DFT results

We ran DFT-r2SCAN on Al2VHf in P4/mmm, No. 123 and found that its electrons per atom (filled shells, Hf 5d) is 3.4, its band centre from the Fermi level (filled shells, Hf 5d) is -2.21 eV, its electrons per atom (filled shells, V 3d) is 3.9, its band centre from the Fermi level (filled shells, V 3d) is -1.56 eV, its electrons per atom (filled shells, Al 3p) is 2.3 and its band centre from the Fermi level (filled shells, Al 3p) is -3.28 eV.

When Sr6HoSc(BO3)6 in R-3 is calculated with DFT-r2SCAN, the electrons per atom (filled shells, O 2p) is 5.1 and the band centre from the valence band top (filled shells, O 2p) is -2.34 eV.

When Zn4ZrSc3 in P4/mmm, No. 123 is calculated with DFT-r2SCAN, the electrons per atom (filled shells, Sc 3d) is 2.1, the band centre from the Fermi level (filled shells, Sc 3d) is -1.57 eV, the electrons per atom (filled shells, Zr 4d) is 3.6, the band centre from the Fermi level (filled shells, Zr 4d) is -1.58 eV, the electrons per atom (filled shells, Zn 3d) is 9.9 and the band centre from the Fermi level (filled shells, Zn 3d) is -7.22 eV.

When In3Ag2RhLa3 in P-62m, No. 189 is calculated with DFT-r2SCAN, the electrons per atom (filled shells, La 5d) is 2.2, the band centre from the Fermi level (filled shells, La 5d) is -1.99 eV, the electrons per atom (filled shells, La 4f) is 0.2, the band centre from the Fermi level (filled shells, La 4f) is -1.38 eV, the electrons per atom (filled shells, Rh 4d) is 8.3 and the band centre from the Fermi level (filled shells, Rh 4d) is -2.14 eV.

We ran DFT-r2SCAN on RuPt5 in P4/mmm and found that its electrons per atom (filled shells, Ru 4d) is 7.1, its band centre from the Fermi level (filled shells, Ru 4d) is -3.17 eV, its electrons per atom (filled shells, Pt 5d) is 8.9 and its band centre from the Fermi level (filled shells, Pt 5d) is -3.58 eV.

We ran r2SCAN+rVV10 on ordered La2Br2.5Cl0.5 in C2/m, No. 12 and found that its electrons per atom (filled shells, La 5d) is 2.1, its band centre from the Fermi level (filled shells, La 5d) is -2.85 eV, its electrons per atom (filled shells, La 4f) is 0.2, its band centre from the Fermi level (filled shells, La 4f) is -2.32 eV, its electrons per atom (filled shells, Br 4p) is 5.2 and its band centre from the Fermi level (filled shells, Br 4p) is -5.44 eV.

When ScAgTe3 in P2_1/m, No. 11 is calculated with r2SCAN+rVV10, the electrons per atom (filled shells, Te 5p) is 4.5 and the band centre from the Fermi level (filled shells, Te 5p) is -3.28 eV.

We ran DFT-r2SCAN on RhNi3Sr2Ge4 in P-4m2, No. 115 and found that its electrons per atom (filled shells, Ge 4p) is 3.1 and its band centre from the Fermi level (filled shells, Ge 4p) is -3.13 eV.